Calculated properties

At the a collision-limit estimate on r2SCAN-D4//PBE0-D3(BJ) level, the gas-phase reaction Ti(NMe2)3(OPh) → Ti(NMe2)3 + OPh (remark: not checked against measurements) shows a common logarithm of an upper bound on the high-pressure-limit rate constant in s⁻¹ at 200 °C of -23.0, a common logarithm of an upper bound on the high-pressure-limit rate constant in s⁻¹ at 300 °C of -15.5 and a common logarithm of an upper bound on the high-pressure-limit rate constant in s⁻¹ at 400 °C of -10.3.

According to a collision-limit estimate on CCSD(T)//PBE0-D3(BJ), the gas-phase reaction Te(NMe2) → Te + NMe2 (remark: not checked against measurements; spin-orbit coupling is treated only roughly) has a common logarithm of an upper bound on the high-pressure-limit rate constant in s⁻¹ at 200 °C of -3.8, a common logarithm of an upper bound on the high-pressure-limit rate constant in s⁻¹ at 300 °C of -0.2 and a common logarithm of an upper bound on the high-pressure-limit rate constant in s⁻¹ at 400 °C of 2.3.

According to a collision-limit estimate on PBE0-D3(BJ), the gas-phase reaction Hf(NMe2)3(OAc) → Hf(NMe2)3 + OAc (remark: not checked against measurements; the functionals disagree widely) has a common logarithm of an upper bound on the high-pressure-limit rate constant in s⁻¹ at 200 °C of -39.5, a common logarithm of an upper bound on the high-pressure-limit rate constant in s⁻¹ at 300 °C of -29.2 and a common logarithm of an upper bound on the high-pressure-limit rate constant in s⁻¹ at 400 °C of -21.9.

According to a collision-limit estimate on CCSD(T)//PBE0-D3(BJ), the gas-phase reaction Cu(acac)(py) → Cu(acac) + pyridine (acac: acetylacetonato, py: pyridine) (remark: not checked against measurements) has a common logarithm of an upper bound on the high-pressure-limit rate constant in s⁻¹ at 200 °C of 3.0, a common logarithm of an upper bound on the high-pressure-limit rate constant in s⁻¹ at 300 °C of 5.7 and a common logarithm of an upper bound on the high-pressure-limit rate constant in s⁻¹ at 400 °C of 7.6.

At the a collision-limit estimate on r2SCAN-D4//PBE0-D3(BJ) level, the gas-phase reaction Mg(iBu)2 → Mg(iBu) + iBu (remark: not checked against measurements) shows a common logarithm of an upper bound on the high-pressure-limit rate constant in s⁻¹ at 200 °C of -4.1, a common logarithm of an upper bound on the high-pressure-limit rate constant in s⁻¹ at 300 °C of 0.1 and a common logarithm of an upper bound on the high-pressure-limit rate constant in s⁻¹ at 400 °C of 3.2.

At the a collision-limit estimate on ωB97M(2)//PBE0-D3(BJ) level, the gas-phase reaction ZnClBr → ZnCl + Br (remark: not checked against measurements) shows a common logarithm of an upper bound on the high-pressure-limit rate constant in s⁻¹ at 200 °C of -25.2, a common logarithm of an upper bound on the high-pressure-limit rate constant in s⁻¹ at 300 °C of -17.9 and a common logarithm of an upper bound on the high-pressure-limit rate constant in s⁻¹ at 400 °C of -12.8.

At the a collision-limit estimate on PBE0-D3(BJ) level, the gas-phase reaction InH2(NH2) → InH(NH2) + H (remark: not checked against measurements) shows a common logarithm of an upper bound on the high-pressure-limit rate constant in s⁻¹ at 200 °C of -15.4, a common logarithm of an upper bound on the high-pressure-limit rate constant in s⁻¹ at 300 °C of -9.8 and a common logarithm of an upper bound on the high-pressure-limit rate constant in s⁻¹ at 400 °C of -5.8.

At the a collision-limit estimate on ωB97M(2)//PBE0-D3(BJ) level, the gas-phase reaction Pt(nacnac)2 → Pt(nacnac) + nacnac (nacnac: N,N'-dimethyl-2,4-pentanediiminato) (remark: not checked against measurements) shows a common logarithm of an upper bound on the high-pressure-limit rate constant in s⁻¹ at 200 °C of -24.2, a common logarithm of an upper bound on the high-pressure-limit rate constant in s⁻¹ at 300 °C of -15.9 and a common logarithm of an upper bound on the high-pressure-limit rate constant in s⁻¹ at 400 °C of -10.0.

At the a collision-limit estimate on r2SCAN-D4//PBE0-D3(BJ) level, the gas-phase reaction BF3(OH2) → BF3 + H2O (remark: not checked against measurements) shows a common logarithm of an upper bound on the high-pressure-limit rate constant in s⁻¹ at 200 °C of 12.6.

According to a collision-limit estimate on r2SCAN-D4//PBE0-D3(BJ), the gas-phase reaction Bi(CF3)Cl2 → BiCl2 + CF3 (remark: not checked against measurements) has a common logarithm of an upper bound on the high-pressure-limit rate constant in s⁻¹ at 200 °C of -0.1, a common logarithm of an upper bound on the high-pressure-limit rate constant in s⁻¹ at 300 °C of 3.2 and a common logarithm of an upper bound on the high-pressure-limit rate constant in s⁻¹ at 400 °C of 5.5.

At the a collision-limit estimate on ωB97M-V//PBE0-D3(BJ) level, the gas-phase reaction Ta(NEt)I3 → Ta(NEt)I2 + I (remark: not checked against measurements) shows a common logarithm of an upper bound on the high-pressure-limit rate constant in s⁻¹ at 200 °C of -16.7, a common logarithm of an upper bound on the high-pressure-limit rate constant in s⁻¹ at 300 °C of -10.7 and a common logarithm of an upper bound on the high-pressure-limit rate constant in s⁻¹ at 400 °C of -6.5.

At the a collision-limit estimate on ωB97M(2)//PBE0-D3(BJ) level, the gas-phase reaction SnCl3(OMe) → SnCl3 + OMe (remark: not checked against measurements) shows a common logarithm of an upper bound on the high-pressure-limit rate constant in s⁻¹ at 200 °C of -15.5, a common logarithm of an upper bound on the high-pressure-limit rate constant in s⁻¹ at 300 °C of -9.6 and a common logarithm of an upper bound on the high-pressure-limit rate constant in s⁻¹ at 400 °C of -5.4.

According to a collision-limit estimate on PBE0-D3(BJ), the gas-phase reaction GeH3(tBu) → GeH3 + tBu (remark: not checked against measurements) has a common logarithm of an upper bound on the high-pressure-limit rate constant in s⁻¹ at 200 °C of -10.5, a common logarithm of an upper bound on the high-pressure-limit rate constant in s⁻¹ at 300 °C of -5.3 and a common logarithm of an upper bound on the high-pressure-limit rate constant in s⁻¹ at 400 °C of -1.7.

According to a collision-limit estimate on CCSD(T)//PBE0-D3(BJ), the gas-phase reaction TiCp2Et2 → TiCp2Et + Et (remark: not checked against measurements) has a common logarithm of an upper bound on the high-pressure-limit rate constant in s⁻¹ at 200 °C of 1.5, a common logarithm of an upper bound on the high-pressure-limit rate constant in s⁻¹ at 300 °C of 4.9 and a common logarithm of an upper bound on the high-pressure-limit rate constant in s⁻¹ at 400 °C of 7.2.

According to a collision-limit estimate on ωB97M(2)//PBE0-D3(BJ), the gas-phase reaction Ru(C2H4)(CO)4 → Ru(C2H4)(CO)3 + CO (remark: not checked against measurements) has a common logarithm of an upper bound on the high-pressure-limit rate constant in s⁻¹ at 200 °C of 1.8, a common logarithm of an upper bound on the high-pressure-limit rate constant in s⁻¹ at 300 °C of 4.7 and a common logarithm of an upper bound on the high-pressure-limit rate constant in s⁻¹ at 400 °C of 6.7.

At the a collision-limit estimate on ωB97M-V//PBE0-D3(BJ) level, the gas-phase reaction BCl(OH)2 → B(OH)2 + Cl (remark: not checked against measurements) shows a common logarithm of an upper bound on the high-pressure-limit rate constant in s⁻¹ at 200 °C of -39.9, a common logarithm of an upper bound on the high-pressure-limit rate constant in s⁻¹ at 300 °C of -30.0 and a common logarithm of an upper bound on the high-pressure-limit rate constant in s⁻¹ at 400 °C of -23.0.